Computed values

Zn₃WN₄ in Pmn2₁ was studied in TASK, where its excess of the minimum direct energy gap over E_g (DFT, TASK functional) equals 0.21 eV.
CaMo₆Te₈ in R-3 was studied in r2SCAN+rVV10, where its maximum directional plasma frequency ω_p,max equals 1.25 eV and its plasma frequency anisotropy (ω_p,max − ω_p,min) equals 0.45 eV.